Calculated properties

r2SCAN+rVV10 gives trigonal Ge<sub>3</sub>TeSe<sub>2</sub> (P-3m1, #164) (temperature: 300) a share of the heat-carrying phonons' scattering that is by four-phonon collisions at 300 K by the Boltzmann equation in r2SCAN of 7.6 % and a free path beyond which half of the heat is carried at 300 K by the Boltzmann equation in r2SCAN of 26.7 nm.
r²SCAN predicts that cubic Sc<sub>3</sub>MgRh<sub>4</sub> (Im-3m, #229) has an energy of formation of -1.0 eV per atom.
Boltzmann equation in PET-MAD, on a structure that the potential relaxed and DFT didn't gives trigonal ZrTe<sub>2</sub> (P-3m1, #164) (temperature: 300) a share of the lattice thermal conductivity that is tunnelling between modes at 300 K by the Boltzmann equation in a learned potential of 1.00 %, a share of the heat-carrying phonons' scattering that is by four-phonon collisions at 300 K by the Boltzmann equation in a learned potential of 7.0 %, a free path beyond which half of the heat is carried at 300 K by the Boltzmann equation in a learned potential of 65.2 nm, a lattice thermal conductivity along a at 300 K by the Boltzmann equation in a learned potential of 9.83 W/(m K), a lattice thermal conductivity along b at 300 K by the Boltzmann equation in a learned potential of 9.83 W/(m K) and a lattice thermal conductivity along c at 300 K by the Boltzmann equation in a learned potential of 1.06 W/(m K).
r2SCAN+rVV10 predicts that Bi2MgSnO6 (R3) has a density of 8.31 g/cm³, an energy above competing phases of 25 meV/atom and a cohesive energy of 4.60 eV/atom.
Boltzmann equation in r2SCAN+rVV10 predicts that ZrS2 (P-3m1) has a share of the lattice thermal conductivity that is tunnelling between modes at 300 K by the Boltzmann equation in r2SCAN of 0.85 %, a ratio of the best direction's lattice thermal conductivity to the worst's at 300 K by the Boltzmann equation in r2SCAN of 4.83, a lattice thermal conductivity in its worst direction at 300 K by the Boltzmann equation in r2SCAN of 3.46 W/(m K), a mean width of the phonons, as a share of their frequency, at 300 K by the Boltzmann equation in r2SCAN of 3.83 % and a mean lattice thermal conductivity in r2SCAN with dispersion forces at 300 K of 12.28 W/(m K). In the lab, ZrS2 (P-3m1) shows a thermal conductivity of 2.22 W/(m K).
r²SCAN predicts that tetragonal ordered Sn<sub>0.25</sub>Ge<sub>0.5</sub>Si<sub>0.25</sub> (I-42d, #122) has a shear modulus of 49 GPa and a Young's modulus of 118 GPa.
r2SCAN+rVV10 predicts that triclinic AgTe<sub>5</sub> (P-1, #2) has a density of 6.98 g/cm³, an energy above competing phases of 47 meV/atom, a cohesive energy of 2.59 eV/atom and a states at Fermi level of 0.31 per eV per atom.
optB86b-vdW predicts that orthorhombic Y<sub>3</sub>C (Immm, #71) has a volume of 25 Å³ per atom.
strained cells' stresses (r2SCAN+rVV10) gives MgCdSn2P4 (I-4) a longitudinal modulus, as AMSET was given it of 106 GPa.
DD-RSH-CAM with spin-orbit coupling gives trigonal ZnZrCl<sub>6</sub> (P-31c, #163) a computed band gap of 6.3 eV.
r2SCAN+rVV10 predicts that monoclinic PbCu<sub>2</sub>HgTe<sub>2</sub>S<sub>2</sub> (C2, #5) has a net moment of 0.0 μB per atom.
r²SCAN predicts that a (10-10)-oriented hexagonal TiMoN<sub>2</sub> surface (P6<sub>3</sub>/mmc, #194) has a work function of 3.7 eV.